Calculations on a tin–hydrogen defect pair (Sn_Hf–Hᵢ) in monoclinic HfO₂ (N↑ − N↓ equivalent to 0 μB at q = -1 and 1 μB at q = -2, higher-lying local minimum at q = -2) with HSE06 hybrid DFT (remark: one charge is never the lowest (negative U); the pair isn't bound at some charges; the host also self-traps holes; such energies were too low in their lab check) yield a vertical PL energy, valence band hole captured by the defect at q = -2 of 3.87 eV.
With HISS, we obtain for a magnesium-on-tin substitution in tetragonal rutile SnO₂ (spin magnetic moments of 1 and 0 μB in charge states -1 and -2, respectively) (remark: such values missed their lab check) a vertical emission energy for radiative capture of an electron by the defect in charge state -1 of 0.71 eV, a vertical photoionization energy for electron emission from charge state -2 of 3.53 eV, a vertical PL energy, valence band hole captured by the defect at q = -2 of 0.52 eV and a vertical valence-band-to-defect transition energy, initial charge -1 of 3.34 eV.
Calculations on a silicon–vacancy defect pair (Si_Hf–v_O) in HfZrO₄ (Pc) (2Hf+2Zr-coordinated O site (mean 2.19 Å), net spin polarization 1 μB in the +1 charge state and 0 μB in the 0 charge state, 0 state taken in its metastable configuration) with DD-r2SCAN (remark: one charge is never the lowest (negative U); such values missed their lab check) yield a vertical emission energy for radiative capture of an electron by the defect in charge state +1 of 0.84 eV and a vertical photoionization energy for electron emission from charge state 0 of 2.63 eV.
Calculations on Si on N's site next to interstitial H in beta-Si3N4 (P63/m) (on the N site with 3 Si neighbours at a mean 1.74 Å, net spin 0 μB at charge 0 and 1 μB at charge -1) with DD-r2SCAN (remark: one charge is never the lowest (negative U); such values missed their lab check) yield a vertical emission energy for radiative capture of an electron by the defect in charge state 0 of 0.21 eV, a vertical photoionization energy for electron emission from charge state -1 of 3.15 eV, a vertical PL energy, valence band hole captured by the defect at q = -1 of 3.80 eV and a vertical valence-band-to-defect transition energy, initial charge 0 of 6.75 eV.